Simulation summary

According to the Wannier-Mott model (on r2SCAN's masses and permittivity), rhombohedral SrHg3Ti4O12 in R-3 (remark: by the Wannier-Mott model) has a theoretical exciton binding energy E_b accounted for in the optical band gap of 0.21 eV.
At the the Wannier-Mott model (on r2SCAN's masses and permittivity) level, monoclinic MgZnAl2Sb2Te2 in P2_1 (remark: by the Wannier-Mott model) shows a theoretical exciton binding energy E_b accounted for in the optical band gap of 0.02 eV.
At the the Wannier-Mott model (on r2SCAN's masses and permittivity) level, zinc-blende BP in F-43m (remark: by the Wannier-Mott model) shows a theoretical exciton binding energy E_b accounted for in the optical band gap of 0.03 eV.
According to the Wannier-Mott model (on r2SCAN's masses and permittivity), zinc-blende RuC (remark: by the Wannier-Mott model) has a theoretical exciton binding energy E_b accounted for in the optical band gap of 0.00 eV.
According to the Wannier-Mott model (on r2SCAN's masses and permittivity), monoclinic Tl2Ta3NbO11 in C2/c (remark: by the Wannier-Mott model) has a theoretical exciton binding energy E_b accounted for in the optical band gap of 0.18 eV.
At the the Wannier-Mott model (on r2SCAN's masses and permittivity) level, rhombohedral perovskite HgTiO3 in R3c (remark: by the Wannier-Mott model) shows a theoretical exciton binding energy E_b accounted for in the optical band gap of 0.12 eV.
According to the Wannier-Mott model (on r2SCAN's masses and permittivity), YMg5Al9C10 in P1 (remark: by the Wannier-Mott model) has a theoretical exciton binding energy E_b accounted for in the optical band gap of 0.06 eV.
At the the Wannier-Mott model (on r2SCAN's masses and permittivity) level, orthorhombic Zn2AsN3 in Cmc2_1 (remark: by the Wannier-Mott model) shows a theoretical exciton binding energy E_b accounted for in the optical band gap of 0.06 eV.
At the G0W0 with the Bethe-Salpeter equation (from r2SCAN) level, monoclinic Pb4Hf3TiO12 in Pm (remark: only a ceiling) shows a theoretical exciton binding energy E_b accounted for in the optical band gap of 0.39 eV.